Calculated properties

compound  space group  case  method  remark  highest zone-center phonon [cm⁻¹]
SnO  P63mc  -  vdW-DF2  without LO-TO splitting  490
InGaAl4P6  P3m1  -3% biaxial strain in the (0001) plane  GGA-PBEsol  without LO-TO splitting  486
MgCeCo2P2  P-3m1  -  GGA-PBEsol  without LO-TO splitting  413
CdGeN2  R-3m  -  r²SCAN  without LO-TO splitting  920
ZrTi4NbN6  P3m1  -  PET-OMAD-S (machine-learned potential)  without LO-TO splitting  611
Mg2Pt3As  R-3m  -  r²SCAN  without LO-TO splitting  283
HZnOF  Pnma  +4.5% shear strain between [100] and [010]  PET-OMat-S (machine-learned potential)  without LO-TO splitting  3529
RuN2  Pnnm  -  r²SCAN  without LO-TO splitting  1013
MgZr2Au3  P4/mmm  using the MgTi2Au3 cell parameters  r²SCAN  without LO-TO splitting  299
MgAg2SnSe4  I-42m  biaxially strained by -0.5% in the (100) plane  HSE  without LO-TO splitting  278
rhombohedral Ni3C  -  biaxially strained by -1% in the (10-10) plane  r²SCAN  without LO-TO splitting  698
K3Au2I  P4/mmm  -  GGA-PBEsol  without LO-TO splitting  140
LuZr4  I4/m  -  HSEsol  without LO-TO splitting  163
InBr  Fm-3m  -  GGA-PBEsol  without LO-TO splitting  58
CdPbF6  R-3  using the MgPbF6 cell parameters  PBEsol+D3  without LO-TO splitting  527
Mg5Se3Te2  R3m  -  MACE-MPA-0 (machine-learned potential)  without LO-TO splitting  293